{"compound": "Ca4SiGeO8", "space_group": "F222, #22", "method": "DFT (PBEsol)", "isotropic aggregate V_S [km/s]": 3.581, "Θ_D (elastic) [K]": 502.0}